| formula | symmetry | case | functional | remark | result |
|---|---|---|---|---|---|
| pristine Cu(111) | - | reaction [C4H9O3P]H* + Hf(NMe2)4 → [C4H9O3P]Hf(NMe2)3* + HNMe2 (Hf(NMe2)4 = tetrakis(dimethylamido)hafnium) at a full inhibitor layer of butylphosphonic acid (bound by BuPO3H2 → PC4H10O3* + ½ H2; 5.4 per nm²), less one molecule per cell,, 1.48 nm² supercell, gas pressure 10 Pa | transition-state theory on optB88-vdW//r²SCAN+rVV10 | not checked against measurements; the reference layer relaxed to a lower form; with estimated vibrations | kB T² d ln k/dT for the reaction from the adsorbed state at 250 °C 1.35 eV; log10[k(250 °C)/s⁻¹] for the adsorbed precursor state reacting -3.1; common logarithm of the rate coefficient for the reverse process (per second) at 250 °C 12.7; log10 of the reaction probability at 250 °C -16.1 |
| (21-33) twin in hcp Os | - | - | r²SCAN | - | maximum interstitial hole radius (hole center to nearest nucleus) 2.16 Å |
| pseudomorphic Os film on Ni(100) | - | θ = 1 ML | r²SCAN+rVV10 | - | electron work function 5.66 eV; nearest-neighbor distance from the first layer to substrate Ni 2.57 Å; Bader charge q per atom, first atomic layer -0.09 e; absolute Hirshfeld spin moment per atom of the top layer 0.05 Bohr magnetons; surface d-band center vs. EF, top layer -2.18 eV |
| TiO₂ (structure type: anatase) | - | pseudomorphic (001) layer, biaxial strain ε∥ = 0%, I41/amd, indexed on the ideal anatase cell with b ≥ a | r²SCAN+rVV10 | this method missed its lab check; r2SCAN+rVV10 missed a lab check of how strain shifts anatase's soft mode | soft phonon frequency for polarization along a 239 cm-1; soft TO mode frequency for E ∥ b 239 cm-1; soft-mode frequency along the c axis 340 cm-1; fractional soft-mode contribution to ε_ion along a 0.82; soft-mode fraction of the ionic dielectric tensor component ε_ion,bb 0.82; soft-mode dielectric strength normalised to the sum over all polar phonons (E ∥ c) 1 |
| monoclinic hafnium oxide | P2₁/c, monoclinic | tellurium-for-oxygen substitution, O site with 3 Hf ligands, mean bond length 2.08 Å, net spin moment 1 μB when the charge is +1 and 0 μB when it is 0 | HISS + one-dimensional multiphonon theory with HSE06 coupling | it has rearranged away from the named sites; one charge is never the lowest (negative U); other routes probably dominate; depends on where the coupling is taken; such values missed their lab check badly, and real capture can be far faster | σn (direct multiphonon, 300 K, q = +1) 9e-24 cm² |
| aqueous conversion of [Hf(C6H6O7)(H2O)5]²⁺ (dodecahedral, singlet, ligand bound by 1 alcohol OH and 2 carboxyl O, protonated at carboxyl O and coordinated alcohol O) to [Hf(C6H6O7)(H2O)6]²⁺ (dodecahedral, singlet, ligand bound by 1 alcohol O and 1 carboxyl O, protonated at carboxyl O ×2) | - | balanced by liquid water; ligand, in any protonation state: citrate | LC-ωPBE-D3(BJ)/SMD//B3LYP-D4 with no outer waters | not checked against measurements | standard ΔG at 25 °C 33.8 kJ mol⁻¹ |
| dicobalt hexacarbonyl tert-butylacetylene adsorbed on Si(100)-(2×1), with one OH and one H on each dimer, and every OH on the same side of the row | - | coverage 0.42 per nm², intact | HSE06-D3//r²SCAN+rVV10 | not checked against measurements | adsorption energy, negative when adsorption is favourable -0.83 eV |
| O-precovered Ru(0001) (0.25 ML, hcp sites, 2×2) | - | surface Ru atom (bonded to 9 Ru, and to C of the adsorbate; 1.2 Å below the adsorbate-free surface's top heavy atom; one of 3 alike) beside reacted hexafluorobutadiene (split into F (on Ru) and C4F5 (on O and Ru)), coverage = 0.99/nm2 | PBEsol ΔSCF on r²SCAN+rVV10 geometries | its lab check passed, but had no case like this; other products may be lower | Ru 3d5/2 core-electron binding energy (CEBE) from EF on a scale anchored to one measured line 279.85 eV; Ru 3d5/2 chemical shift referenced to the substrate's own Ru 3d5/2 line -0.14 eV |
| dissociation of adsorbed AlI₃ into AlI₂* and I* on Al-terminated Al₃Ta(110) | - | - | rev-vdW-DF2 | this method puts whole depositions too far uphill | energy of reaction with all species adsorbed separately 0.26 eV |
| B2 ScAg | - | structure optimized with r2SCAN | PBEsol + Boltzmann transport with a constant mean free path | the same calculation in r2SCAN missed its lab check | ordinary Hall coefficient for ωcτ ≪ 1 at 295 K (RH < 0 for electrons) 0.374 ×10⁻¹⁰ m³/C |
| gas-phase DEA reaction ScOCl + e⁻ → ScO + Cl⁻ | - | - | ωB97M-V//ωB97X-D3(BJ) | not checked against measurements | thermochemical threshold at 0 K 1.26 eV |
| amorphous In-Ga-Zn-O (In:Ga:Zn = 1:2:1) | - | O atom (bonded to 3 Ga at 1.88 to 1.89 Å), quenched structure 2, no defects | r²SCAN with semicore states | such values missed their lab check; a learned potential made the glass | ¹⁷O C_Q 5.81 MHz |
| layered hexagonal (held flat) AlN with Sc on 50% of the cation sites, with the dopants filling adjacent basal planes in turn | - | stress-free, Al24Sc24N48 cell | PBEsol | - | a-axis lattice constant 3.552 Å; c-axis lattice constant 4.231 Å |
| Hf(SH)₃⁻ (rearranged structure) + SH product channel of electron attachment to Hf(SH)₄ in the gas phase | - | - | ωB97M-V//ωB97X-D3(BJ) | not checked against measurements | thermochemical threshold at 0 K 0.59 eV |
| low-density amorphous structure of InGaZnO₄ at 4.75 grams per cubic centimetre | - | O atom (bonded to 2 Ga; to 3 Ga without the defect; 2.38 Å from the defect) at an O vacancy (charge 0; the missing O was bonded to 1 In and 2 Ga; nearest metals In at 1.6 Å, Ga at 1.6 Å, Ga at 2.5 Å, Ga at 3.3 Å and Ga at 3.6 Å) | LAK on r²SCAN geometries | such values missed their lab check; a learned potential made the glass; includes a lasting rearrangement of the glass | ¹⁷O C_Q 4.56 MHz |
| rhombohedral perovskite lanthanum aluminate | - | titanium interstitial | G₀W₀@r²SCAN + r²SCAN relaxation energies | a lower state may be missing; the guest may have taken a host atom's site; less sure for a partly filled d or f shell; r2SCAN misplaces the host's 4f levels; the host's gap may be too narrow; not converged with the cell's size; not checked against measurements | (+4/+2) thermodynamic transition level above the valence band edge 3.24 eV |
| vacancy of Se in free-standing monolayer PdSe2 (pentagonal) | - | - | r²SCAN+rVV10 | not checked against measurements | charge-neutral formation energy relative to the elemental solid of Se 2.12 eV; ΔEf, neutral charge state, Se-rich conditions 2.12 eV; ΔEf, neutral charge state, Pd-rich conditions 1.87 eV |
| the gas-phase dissociation BMeCl2 → BMeCl + Cl | - | - | PBE0-D3(BJ)//ωB97X-D3(BJ) | not checked against measurements | bond cleavage energy at 0 K 5.14 eV |
| [SiO(H₂SiO₄)(H₃SiO₄)(OH)]2− in water | - | tetrahedral, singlet, ligand bound by 2 O, protonated at O ×5; ligand, in any protonation state: silicate | B3LYP-D4/C-PCM with 12 explicit outer waters | - | mean length of the bonds between Si and ligand O 1.656 Å; average Si–O distance to the oxo ligands 1.594 Å; mean silicon–oxygen distance for coordinated OH⁻ 1.639 Å; number of solute–outer water hydrogen bonds with the solute as donor 4; number of H-bonds accepted by the solute from the outer waters 8 |
| V_O defect in amorphous In-Ga-Zn oxide, In/Ga/Zn = 2/3/1 | - | N = 174 atoms, sample 1 | HSE06 (relaxed in HSE06) | a learned potential made the glass; not checked against measurements; the RPA puts such levels lower in energy | energy of the conduction band minimum relative to the (+2/0) transition level, between each charge state's most favourable site -0.19 eV |
| amorphous oxide of In and Ga in the atomic ratio 1:1 | - | In atom (bonded to 6 O; to 5 O without the defect; 3.72 Å from the defect) at an O vacancy (charge +2; the missing O was bonded to 2 In and 1 Ga; nearest metals Ga at 2.5 Å, In at 2.5 Å, In at 2.6 Å, Ga at 2.7 Å and In at 3.4 Å) | HSE06 on r²SCAN geometries | such values missed their lab check, which had only other elements; a learned potential made the glass | QCC C_Q for In-115 -231 MHz |
| bilayer of H-WSTe (S-W-Te from the bottom) on MoSe2 in AbA AbA stacking | - | atomic planes listed from the bottom, A/B/C for anions, layers strained to share one in-plane unit cell | rev-vdW-DF2 | not checked against measurements; sensitive to the choice of valence shells | total energy referenced to the AbA BcB-stacked structure 84.53 meV per unit cell; vertical distance between the nearest atomic planes of adjacent layers 3.691 Å |
| gaseous SiH2F(NsBu2) | - | name: (di-sec-butylamino)fluorosilane | binary-encounter-Bethe (BEB) theory on Hartree-Fock orbitals with an ωB97M-V threshold | not checked against measurements | total ionization cross section at an incident electron energy of 70 eV 26.5 Å²; total ionization cross section at an incident electron energy of 100 eV 26.1 Å²; total ionization cross section at an incident electron energy of 200 eV 21.0 Å²; total ionization cross section at an incident electron energy of 500 eV 12.4 Å²; total ionization cross section at an incident electron energy of 1000 eV 7.55 Å² |
| amorphous phase of Al₂O₃ | - | one He atom, most stable location in one simulation box, center-to-nearest-atom distance in undisturbed glass: 2.5 Å, shortest contact: He···O 2.53 Å | rev-vdW-DF2 on r²SCAN+rVV10 geometries | not checked against measurements; a learned potential made the glass | solution energy (relative to the free gas, negative if bound) 0.18 eV |
| CaPtAl | Pnma, orthorhombic | structure optimized with r2SCAN, axes chosen so that c > a > b | HSE06 | - | ballistic-limit conductance per cross-sectional area, current crossing the (001) plane 0.288 ×10¹⁵ S/m²; ballistic-limit conductance per cross-sectional area, current crossing the (100) plane 0.423 ×10¹⁵ S/m²; ballistic-limit conductance per cross-sectional area, current crossing the (010) plane 0.610 ×10¹⁵ S/m²; ballistic-limit conductance per cross-sectional area, current crossing the (110) plane 0.590 ×10¹⁵ S/m²; ballistic-limit conductance per cross-sectional area, current crossing the (101) plane 0.374 ×10¹⁵ S/m²; ballistic-limit conductance per cross-sectional area, current crossing the (011) plane 0.553 ×10¹⁵ S/m² |
| the reaction MoO2Cl2* + H* → MoO2Cl* + HCl* on Si-terminated hexagonal MoSi2(10-11) | - | - | r²SCAN+rVV10//rev-vdW-DF2 | this method puts whole depositions too far uphill | energy of reaction with all species adsorbed separately 1.24 eV |
| the reaction Al(CH3)I* → AlI* + CH3* on Mo(111) | - | - | r²SCAN+rVV10//rev-vdW-DF2 | this method puts whole depositions too far uphill | energy of reaction with all species adsorbed separately -0.10 eV |
| hydroxylated monoclinic ZrO₂(-111) facet bearing 4.5 bridging OH groups per square nanometer | - | reaction O-[C3H9Si]* + Ru(EtCp)2 → O-Ru(EtCp)* + [C3H9Si]EtCp (Ru(EtCp)2 = bis(ethylcyclopentadienyl)ruthenium) at a full inhibitor layer of (dimethylamino)trimethylsilane (bound by SiMe3(NMe2) + H* → SiC3H9* + C2H7N; 3.0 per nm²), 1.33 nm² supercell, gas pressure 10 Pa | transition-state theory on r²SCAN+rVV10 | not checked against measurements; from a constrained structure, not a true saddle; with estimated vibrations | log10 of the forward prefactor in s⁻¹ at 250 °C, with the adsorbed state as the initial state 12.5; log10[k(250 °C)/s⁻¹] for the adsorbed precursor state reacting -48.8 |
| organosilicate glass (SiCOH) with one methyl group to each Si (modelled as Si22C22O33H66) | - | reaction Si-O + HF → Si-F + H-O of one molecule with one Si-O bond, at one 1.64 Å bond picked for a low transition state, with the attacked Si bonded to 2 O and 2 C, and the leaving O to 2 Si at an angle of 137° to the bond, in the product | r²SCAN+rVV10 | the glass is a bond-switching model | distance between the attacked Si and the leaving O 3.31 Å; Si(attacked)–F(molecule) distance 1.63 Å; distance of the transferred hydrogen atom from the molecule's fluorine atom 1.79 Å; distance of the transferred hydrogen atom from the leaving oxygen atom 0.97 Å |
| Si-Si bond oxidation by H₂O₂ in water (silicon cluster model Si(SiH₃)(OH)₂-SiH₃) | - | 3 additional explicit waters, etchant concentration 1 mol L⁻¹, via a stepwise oxidation mechanism, not the lowest route located | r²SCAN-D4/SMD//B3LYP-D4 | this method missed its lab check | Gibbs free energy of activation ΔG‡ at 25 °C for the greatest climb from the reactants or any previously reached minimum 58.5 kJ mol⁻¹ |
| amorphous SiO2 with 4.1 OH per nm² | - | reaction WF6 → WF5* + F* (opening one of the surface's Si-O bonds), 1.45 nm² cell | r²SCAN+rVV10 | one patch of a glass that a learned potential made; the slab has a lower form | W-O distance of the bond formed in the reaction, in the product geometry 1.84 Å; F-Si distance of the bond formed in the reaction, in the product geometry 1.57 Å |
| the aqueous cleavage of the Si-N bond of Si(NHSiH3)2(OH)-NHSiH3 (a cluster model of silicon nitride) by water | - | 3 further explicit waters, in pure water, direct path with no adduct | ωB97M-V/SMD//B3LYP-D4 | this method missed its lab check; the change with temperature is unreliable; ωB97M-V's Si-N barriers are far below those from measured etch rates | Gibbs free energy of activation ΔG‡ at 80 °C for the greatest climb from the reactants or any previously reached minimum 109.5 kJ mol⁻¹; base-10 logarithm of the per-bond Eyring rate (s⁻¹) in neat water at 80 °C -3.3; Gibbs free energy of activation ΔG‡ at 160 °C for the greatest climb from the reactants or any previously reached minimum 123.5 kJ mol⁻¹; base-10 logarithm of the per-bond Eyring rate (s⁻¹) in neat water at 160 °C -1.9 |